DFT results

Compound  Space group  Case  Functional  Result
FePtNi3  Imm2  -  EAM (force field)  VRH shear modulus G 60.79 GPa; polycrystalline Young's modulus (Hill) 164.0 GPa; Poisson's ratio (Voigt–Reuss–Hill average) 0.349; isotropic aggregate VP 4.601 km s⁻¹; transverse wave speed cT in a polycrystalline solid 2.216 km s⁻¹; Debye temperature from elastic constants 329.0 K
mercury zinc tin antimonide (HgZnSn2Sb4)  Ama2  -  MACE-MPA-0 (machine-learned potential)  VRH shear modulus G 11.41 GPa; polycrystalline Young's modulus (Hill) 31.22 GPa; maximum zone-centre vibrational frequency of the computational cell 188.8 cm-1; total energy with respect to the I-4-ordered phase 16.04 meV/atom; Poisson's ratio (Voigt–Reuss–Hill average) 0.369; isotropic aggregate VP 3.017 km s⁻¹
CTe2  Cmce  at 0.5 GPa  rVV10  VRH shear modulus G 5.28 GPa; polycrystalline Young's modulus (Hill) 13.94 GPa; Poisson's ratio (Voigt–Reuss–Hill average) 0.321
tantalum silicide (Ta3Si)  I-4  -  PET-MAD-S 1.6 (machine-learned potential)  VRH shear modulus G 79.19 GPa; polycrystalline Young's modulus (Hill) 206.5 GPa; elastic stiffness coefficient c11 256.5 GPa; elastic stiffness coefficient c12 150.2 GPa; elastic stiffness coefficient c13 111.9 GPa; elastic stiffness coefficient c33 317.4 GPa